First-principles data

Compound, Symmetry, Case, Method, Remark, Result
gaseous Ti(NMe2)3(NEt2), -, -, PBE0-D3(BJ), -, "r_min(Ti–N), centre to ligand 1.900 Å; d_max(Ti-N), center to ligand 1.903 Å; IAO partial charge of the central Ti atom 1.32 e; atoms-in-molecules (AIM) charge of the central Ti atom 2.12 e"
gaseous Ti(NMe2)4(C2H4), -, -, PBE0-D3(BJ), -, "r_min(Ti–N), centre to ligand 1.892 Å; d_max(Ti-N), center to ligand 1.915 Å; r_min(Ti–C), centre to ligand 4.211 Å; d_max(Ti-C), center to ligand 4.477 Å; IAO partial charge of the central Ti atom 1.32 e; atoms-in-molecules (AIM) charge of the central Ti atom 2.12 e"
gaseous Ti(NMe2)4⁺, -, "doublet, cation of: tetrakis(dimethylamido)titanium (TDMAT)", ωB97X-D3(BJ), -, center-to-ligand d_min(Ti–N) 1.850 Å; largest Ti–N separation between centre and ligand 2.133 Å; θ_min(N–Ti–N) 104 deg; widest N–Ti–N angle 113 deg
gaseous [Ti(NCO)4]2, -, -, PBE0-D3(BJ), -, "r_min(Ti–N), centre to ligand 1.869 Å; d_max(Ti-N), center to ligand 2.181 Å; IAO partial charge of the central Ti atom 1.47 e; atoms-in-molecules (AIM) charge of the central Ti atom 2.31 e; M···M distance (M = central atom) 3.400 Å"
titanium(III) nitride (TiN), "Fm-3m, no. 225", "tensile loading in the [111] direction, uniaxial stress state", r2SCAN, past the first instability in r2SCAN, shortest interatomic distance d(Ti–N) at the highest stress for pairs that were neighbours before straining 2.4 Å; longest Ti-N distance at maximum stress among pairs that are neighbours in the undeformed lattice 2.40 Å
gaseous Ti(NEtMe)2⁺, -, "doublet, rearranged, cation of: bis(ethylmethylamido)titanium", ωB97X-D3(BJ), -, shortest titanium–nitrogen distance 1.850 Å
gaseous Ti(NMe2)2(OH)2, -, name: bis(dimethylamido)dihydroxotitanium, ωB97X-D3(BJ), -, center-to-ligand d_min(Ti–N) 1.871 Å; largest Ti–N separation between centre and ligand 1.878 Å; center-to-ligand d_min(Ti–O) 1.822 Å; largest Ti–O separation between centre and ligand 1.835 Å; N–Ti–N angle 106 deg; smallest angle subtended at titanium by its nitrogen and oxygen neighbours 108 deg
gaseous Ti(NMe2)2(OH)⁺, -, "singlet, cation of: bis(dimethylamido)(hydroxo)titanium", ωB97X-D3(BJ), -, center-to-ligand d_min(Ti–N) 1.813 Å; largest Ti–N separation between centre and ligand 1.833 Å; Ti–O distance 1.766 Å; N–Ti–N angle 117 deg; smallest angle subtended at titanium by its nitrogen and oxygen neighbours 112 deg; largest N–Ti–O bond angle 120 deg